{"formula": "80.4ZrO2-13.8SiO2-5.8Al2O3 glass (mol%)", "xc": "r2SCAN meta-GGA", "remark": "a learned potential made the glass", "static dielectric constant": 18.752}
{"formula": "85.1ZrO2-14.9La2O3 glass (mol%)", "xc": "r²SCAN with HSE06's shift", "remark": "a learned potential made the glass", "calculated Tauc gap [eV]": 5.154, "refractive index at 633 nm": 2.146}
{"formula": "amorphous Si51Al49 oxynitride with 31% N", "xc": "r²SCAN+rVV10", "remark": "a learned potential made the glass; this method failed its lab check; its conductivities tend to be low", "Allen-Feldman thermal conductivity at 300 K [W/(m K)]": 1.23, "thermal diffusivity at 300 K [mm²/s]": 0.566}
{"formula": "Hf0.75Si0.25O0.8N0.8 glass", "xc": "r²SCAN+rVV10", "remark": "a learned potential made the glass; this method failed its lab check; its conductivities tend to be low", "Allen-Feldman thermal conductivity (600 K) [W/(m K)]": 0.869}